Simulation summary

Task: estimate the GGA-PBEsol result for W2Mo (P-3m1) (+0.75% biaxial strain in the (0001) plane).
Answer: lowest ω_opt(Γ) (< 0 if imaginary) 155.4 cm^-1

Q: What does MACE-MPA-0+D3(BJ) (machine-learned potential) give for Cd2HgS3 (cadmium mercury sulfide) (Imm2, No. 44) ((001) plane strained biaxially by -0.75%)?
A: The lowest ω_opt(Γ) (< 0 if imaginary) is 28.32 cm^-1.